First-principles data

Task: estimate the HISS result for MgHg2Zn2Te5 in R3m.
Answer: average electron effective mass 0.09 m0

Q: What does rVV10 give for a sheet of Hf2Pt3S7Se3 in Cm (2 layers)?
A: The average electron effective mass is 0.46 m0.

Task: estimate the r²SCAN result for MgZn5Ge3O12 in P1, triclinic.
Answer: average electron effective mass 0.32 m0

Q: What does r²SCAN+rVV10 give for Ge2AlTaO6 in R3, rhombohedral?
A: The average electron effective mass is 1.84 m0.

Task: estimate the TM result for ordered Cd0.8Hg0.2Se0.2Te0.8 in Cm, monoclinic (remark: doubtful: the gap is so narrow that the bands may be inverted).
Answer: average electron effective mass 0.04 m0

Q: What does rev-vdW-DF2 give for Al5As2Sb3 in Cm?
A: The average electron effective mass is 0.36 m0.

Q: What does LDA give for Th2NSbO in I-4m2, tetragonal (remark: doubtful)?
A: The average electron effective mass is 0.38 m0.

Task: estimate the optB88-vdW result for KRb3Li4Te4 in I4mm.
Answer: average electron effective mass 0.21 m0